Computed values

| compound | system | functional | remark | energy barrier from the adsorbed state [eV] | saddle-point energy relative to the separated reactants [eV] | transition-state energy relative to the adsorbed products [eV] | overall activation energy with desorption included, taken as the largest climb from any state to a later one [eV] |
|---|---|---|---|---|---|---|---|
| α-cristobalite SiO₂(101) surface with 2.4 trimethylsiloxy groups/nm² and 2.4 OH/nm² | etch step (*O)Si(CH3)3 + HF(g) + NH3(g) → *OH + NH3(g) + SiF(CH3)3(g) (HF breaking the last Si-O back bond, with NH3 as the proton's relay), cell area 1.63 nm² | RPBE//r2SCAN+rVV10 | r2SCAN+rVV10 missed its lab check on barriers | 1.19 | 0.67 | 2.25 | 1.19 |